Calculated properties

DFT-r2SCAN run on LiMoSe2 (P-1) finished: electron effective mass = 0.82 m₀
r²SCAN+rVV10 run on Cs2AgInCl6 double perovskite (Fm-3m) finished: electron effective mass = 0.30 m₀
DFT-r2SCAN run on KHfTiN3 (I4mm) finished: electron effective mass = 0.38 m₀